1. Ti3PtAl2C in Fd-3m: r²SCAN states at Fermi level with spin-orbit coupling 0.68 per eV per atom, cohesive energy with spin-orbit coupling 5.80 eV/atom
2. MgHfIrGa in F-43m: r²SCAN wavelength (dip in reflectance) 400 nm, reflectance (dip in reflectance) 41 %